Computed values

At the HISS level, the Mn–B complex (Mn_i–B_Si) in silicon (overall spin moment 5 μB when the defect charge is +1, 4 μB when it is 0) (remark: such barriers missed their lab check, and real ones can be far lower) shows a Marcus activation energy for electron capture by the defect in charge state +1 of 0.19 eV, a ΔEb for hole capture, q = 0 (classical, from potential energy curves along the configuration coordinate) of 2.11 eV and a Marcus barrier for hole capture in charge state 0 of 2.45 eV. According to r²SCAN+rVV10, a gain peak (mostly the N-H stretch of hydrogen-bonded NH bonded to two Si) in the infrared difference spectrum (after less before, reacting groups only, field normal to the surface, 20 cm-1 line width) of the step N-H* + B2H6 → N-B2H5* + H2 on (0001) face of beta-Si3N4 carrying 6.0 NH2 sites and 6.0 NH sites per nm² (1.5 nm² per periodic cell) (remark: not checked against measurements; the product may have lower forms) has a height-matched single-line IR intensity gained per simulation cell of 19 km/mol. According to HSE06 on r²SCAN geometries, a Ga atom (bonded to 5 O at 1.84 to 2.13 Å) in In-Ga-Zn oxide (amorphous, 2:3:1 metal atomic ratio) (undefected host, quenched structure no. 6) (remark: such values missed their lab check; a learned potential made the glass) has a ⁷¹Ga quadrupolar coupling constant C_Q of 10.4 MHz. At the PBEsol on r²SCAN geometries level, Mg_i diffusion in hafnium nitride in Fm-3m (remark: not checked against measurements) shows an activation energy for migration in three dimensions of 1.80 eV and a highest saddle-point energy along the Mg diffusion path relative to bulk Mg of 11.57 eV. At the ωB97M-V with measured sublimation enthalpies and rev-vdW-DF2's formation energy of the solid level, the reaction 5 TiCl4(g) + 3 SiCl4(g) + 16 H2(g) → Ti5Si3(s) + 32 HCl(g) (remark: this method missed its lab check) shows a ΔH_rxn(298 K) of 21.20 eV. According to r²SCAN+rVV10, SiH2(NEt2)2 adsorbed on bare Ti(0001) (coverage 0.64 per nm², reacted: split into SiC8H20N2 (on Ti) and 2 × H (on Ti), 1 Si-H and 1 C-H bonds opened) (remark: the slab's magnetism is unchecked; the slab's magnetism is probably much exaggerated; some Bader basins are ill defined) has an adsorbate Bader charge (all original atoms) of -2.92 e. At the RPBE level, Ag on the Cu site at the (112)[1-10] symmetric tilt grain boundary in θ-CuAl2 (solute concentration at the boundary of 1 atom/0.83 nm²) (remark: not checked against measurements; the fracture surfaces are metastable) shows a Rice-Wang embrittlement energy per solute atom, signed negative for embrittlers and positive for cohesion enhancers, solute not redistributed after cleavage of -0.28 eV. According to DFT (r2SCAN), an O atom (of a hydroxyl; neighbours Ga at 1.90 Å (which has 5 O), In at 2.08 Å (5 O); H at 0.987 Å; 0.99 Å from the defect) at interstitial H (charge +1; as a hydroxyl; nearest metals Ga at 2.5 Å, In at 2.7 Å, In at 2.8 Å, Ga at 3.1 Å and In at 3.1 Å) in amorphous ternary oxide containing indium and gallium in a mole ratio of 2 to 1 (remark: not checked against measurements; a learned potential made the glass; includes a lasting rearrangement of the glass; without the cell's charged background, about 0.2 eV higher per unit of positive charge; with the core hole its sign may differ) has an O 1s XPS binding energy shift (initial-state approximation) referenced to the mean of all O sites in the defect-free film of 0.99 eV and an O 1s BE shift (initial state only, same atom, defective minus pristine) of 0.71 eV.